Computed values

Compound	Symmetry	Case	Method	Result	experimental value
Rb5CuSe3	#157	-	r²SCAN	cell length a 9.022 angstrom; unit-cell parameter c 5.106 angstrom	-
MnFe2Co	P4mm	Ti substituting for Mn, 25% Ti	GGA-PBEsol	cell length a 2.803 angstrom; unit-cell parameter c 5.647 angstrom; mean dopant–neighbour distance over the 8 closest atoms 2.470 angstrom; relative change in mean atomic volume 1.931 %	-
Bi2O2BrCl	#74	-	r²SCAN+D3(BJ)	cell length a 5.518 angstrom; lattice parameter b 5.526 angstrom; unit-cell parameter c 15.63 angstrom; mass density 7.876 g/cm3; average nearest-neighbor distance ⟨dNN⟩ 2.585 angstrom; average layer spacing d_avg 7.817 angstrom	-
CdGeSe2	#160	-	rev-vdW-DF2	cell length a 4.083 angstrom; unit-cell parameter c 23.31 angstrom; mass density 5.077 g/cm3; average nearest-neighbor distance ⟨dNN⟩ 2.608 angstrom; average layer spacing d_avg 7.769 angstrom	-
cubic perovskite CaTiO3	-	-	GGA-PBE	cell length a 3.884 angstrom; mass density 3.853 g/cm3; average nearest-neighbor distance ⟨dNN⟩ 2.103 angstrom; mean Ca–neighbor distance (12 nearest neighbors) 2.746 angstrom	a = 3.81 Å (E2_1 (perovskite type), listed as cubic, diffraction); CaTiO3 (orthorhombic phase II, Pnma): density 4.1 g/cm³ (298 K)
GeSi2	P-3m1	-	GGA-PBE	cell length a 3.940 angstrom; unit-cell parameter c 9.614 angstrom	-
Na3ZrF8	#63	-	GGA-PBE	cell length a 7.552 angstrom; lattice parameter b 14.48 angstrom; unit-cell parameter c 7.122 angstrom	-
SiSn	P3m1	P substituting for Si (next to 1 Si and 3 Sn), 1 in 12	GGA-PBEsol	cell length a 4.220 angstrom; unit-cell parameter c 10.40 angstrom; mean dopant–neighbour distance over the 4 closest atoms 2.537 angstrom; relative change in mean atomic volume -0.113 %	-